Calculated properties

the uranium iron silicide UFeSi (Pnma) was studied in r2SCAN meta-GGA, where its density of states within about 0.4 eV of the Fermi level equals 1.433 states/eV per atom.
Within r2SCAN meta-GGA, a substitutional Sb impurity at the S site (site 2 of 3) in a sheet of Sn$_2$S$_3$Te (site fraction 1/18) is found to have a substitution energy of 1.68 eV.
Within PET-OMAD-S (machine-learned potential), a neutral interstitial B atom in barium ruthenium rhodium phosphide BaRuRhP$_2$ (I$\bar{4}$m2) (supercell size: 25 atoms, reference: pure elements) is found to have a defect formation energy of 1.22 eV.
The (10$\bar{1}$0) face of MgScPt intermetallic (P$\bar{6}$2m) (18.4-Å-thick slab) was studied in PET-OMat-S (machine-learned potential), where its surface energy equals 1.10 J/m2.
The (100) surface of KH2MnPO5 (Pmn21) (8.5 Å film) was studied in r2SCAN+SOC (remark: not the ground state), where its surface energy equals 0.57 J/m2.
SrPdNiZn intermetallic (R3m) was studied in r2SCAN meta-GGA, where its density of states within about 0.4 eV of the Fermi level equals 0.489 states/eV per atom.
The (11-20) surface of RbKZn2P2 (P-3m1) (10.1 Å film) was studied in r2SCAN meta-GGA, where its mean distance to the nearest neighbour equals 2.606 Å, its distance between the film's outermost nuclei equals 9.216 Å and its shortest distance between two atoms equals 2.186 Å.
MgScNiCu intermetallic (F$\bar{4}$3m) was studied in r2SCAN meta-GGA, where its density of states within about 0.2 eV of the Fermi level equals 0.642 states/eV per atom and its mean Fermi velocity equals 5.576 10⁵ m/s.
Within r2SCAN+SOC, a neutral W-site vacancy (site 2 of 2) in Ta$_4$W$_3$Mo intermetallic (Pmmm) (32 atoms/cell) (remark: doubtful: the average over energy may be far from the value at the Fermi level itself, and can even change the other way) is found to have a density of states within about 0.4 eV of the Fermi level of 0.829 states/eV per atom.
Within r2SCAN meta-GGA, the (010) surface of ThZrTiO6 (Cm) (5.8 Å film) is found to have a surface energy of 1.12 J/m2.
Within r2SCAN meta-GGA, the (110) face of Mn$_2$CoSn intermetallic (F$\bar{4}$3m) (6.3-Å-thick slab) is found to have a net moment of 2.16 μB/atom.
Within r2SCAN+SOC, a neutral Tl-site vacancy in TlAsTe$_2$ (R3m) (supercell size: 28 atoms, reference: pure elements) (remark: doubtful: it includes the strain energy of another functional's geometry) is found to have a defect formation energy of 0.70 eV.
Within rVV10, a two-dimensional crystal of HfSn$_4$S$_9$Se (Cm) (1-layer slab) is found to have a cleavage energy of 0.35 J/m2.
The (100) surface of BeZnSn2As4 (I-42m) (14.4 Å film) was studied in HSE06 hybrid DFT, where its theoretical smallest direct gap equals 0.330 eV.
Within HSE06 hybrid DFT, Ni substituting for As (site 1 of 2) in Sc4As3Te (P63/mmc) (1 in 18) is found to have a substitution energy of 3.94 eV.
S substituting for Br in Cs2PoCl2Br4 (I4/mmm) (1 in 16) was studied in r2SCAN meta-GGA, where its theoretical widest gap near the Fermi level equals 1.922 eV and its theoretical gap between filled and empty levels equals 0.786 eV.
Within MACE-MPA-0 (machine-learned potential), Sb substituting for Pb in Y2Au2Pb (P42/mnm) (1 in 8) is found to have a substitution energy of -0.31 eV.
The (110) face of osmium ruthenium phosphide OsRuP$_4$ (P2/m) (12.6-Å-thick slab) was studied in SevenNet-0 (machine-learned potential), where its surface energy equals 0.50 J/m2.
Within HSE06 hybrid DFT, a substitutional Cd impurity at the Pd site (site 4 of 4) in Pt$_2$Pd$_9$Cu intermetallic (P4/mmm) (11.1% Cd substitution) is found to have a density of states within about 0.4 eV of the Fermi level of 0.788 states/eV per atom.
IrNiPd4 (Amm2, no. 38) was studied in r2SCAN meta-GGA, where its density of states within about 0.4 eV of the Fermi level equals 1.081 states/eV per atom, its spin polarisation near the Fermi level equals -25.13 %, its largest spin moment on one atom equals 1.205 μB and its energy of mixing from IrNi5 and IrPd5 in the Amm2 structure equals -1.058 meV/atom.
Within r2SCAN meta-GGA, a substitutional Si impurity at the Sb site in Li$_3$SbS$_3$ (R$\bar{3}$) (site fraction 1/4) is found to have a lattice constant a of 7.091 Å, a lattice constant c of 20.23 Å, a mean distance from the doped site to its 3 nearest neighbours of 2.151 Å and a change in volume per atom of 0.395 %.
Within HSE06 hybrid DFT, a two-dimensional crystal of WSnS$_2$Te$_2$ (Cm) (1-layer slab) is found to have a density of states within about 0.2 eV of the Fermi level of 0.287 states/eV per atom.
A neutral Zr-on-Sn antisite in a sheet of zirconium titanium tin sulfide ZrTiSnS$_6$ (36 atoms/cell) was studied in HSE06 hybrid DFT, where its ionization energy equals 6.95 eV.
Within MACE-MPA-0 (machine-learned potential), a substitutional Sb impurity at the Co site in A15 V$_3$Co (site fraction 1/8) is found to have a substitution energy of 0.50 eV.